DFT results

HSE06 predicts that PdSi2P3 in No. 44 has a DOS within ~0.4 eV of EF of 0.095 states/eV per atom.